| compound | system | method | remark | Ru-Ru bond length (min) [Å] | Ru-Ru bond length (max) [Å] | substrate–adsorbate bond distance d(Ru–Mo) [Å] |
|---|---|---|---|---|---|---|
| clean Ru(0001) | surface Ru atom (bonded to 9 Ru, and to Mo of the adsorbate; 0.1 Å above the adsorbate-free surface's top heavy atom) beside the adsorbed product of the step MoF6 → MoF5* + F*, adsorption density 0.99 nm⁻² | r2SCAN+rVV10 | the product may have lower forms | 2.64 | 2.78 | 2.22 |